First-principles data

BaMoO4 (I41/amd) by LDA (remark: doubtful: it includes the strain energy of another functional's geometry) → formation enthalpy -2.78 eV atom⁻¹ [lab value: BaMoO4 (I41/a): formation enthalpy = -370 kcal/mol (298 K)]
Ge3SnHf2O9 (P4/mmm), at 1.5 GPa by GGA-PBEsol (remark: doubtful) → m_e* 0.28 m_e
Cs4AuI2Cl (P-1) by SCAN+rVV10 (remark: doubtful: it includes the strain energy of another functional's geometry) → formation enthalpy -1.59 eV atom⁻¹
TaZrC2 (C2/m) by LDA → formation enthalpy -0.89 eV atom⁻¹